Q: What does MACE-MPA-0 (machine-learned potential) give for rhombohedral NaLiMgCoF6 (R3, No. 146)?
A: The isotropic shear modulus μ (Hill approximation) is 35.03 GPa, the VRH-averaged elastic modulus E is 89.24 GPa, the elastic stiffness c11 is 113.4 GPa, the elastic stiffness c12 is 40.22 GPa, the elastic stiffness c13 is 44.31 GPa and the elastic stiffness c33 is 106.9 GPa.

Q: What does PET-MAD-S 1.6 (machine-learned potential) give for tetragonal Sr4Au4BiSb (P4/m, No. 83)?
A: The isotropic shear modulus μ (Hill approximation) is 15.81 GPa, the VRH-averaged elastic modulus E is 42.36 GPa, the highest Γ-point phonon frequency of the simulation cell is 143.5 cm⁻¹, the mixing energy relative to Sr2Au2Bi and Sr2Au2Sb in the P4/mbm structure is 0.436 meV atom⁻¹, the Poisson's ratio (Hill) is 0.340 and the isotropic aggregate V_P is 2.745 km/s.

Task: estimate the PET-OMat-S (machine-learned potential) result for VGe2 (P6222).
Answer: isotropic shear modulus μ (Hill approximation) 90.72 GPa, VRH-averaged elastic modulus E 221.0 GPa, elastic stiffness c11 233.6 GPa, elastic stiffness c12 50.17 GPa, elastic stiffness c13 83.58 GPa and elastic stiffness c33 289.3 GPa

Task: estimate the rVV10 result for PbGeSe2 (Cm).
Answer: isotropic shear modulus μ (Hill approximation) 15.27 GPa, VRH-averaged elastic modulus E 38.91 GPa, mixing energy relative to GeSe and PbSe in the R-3m structure 27.59 meV atom⁻¹ and Poisson's ratio (Hill) 0.274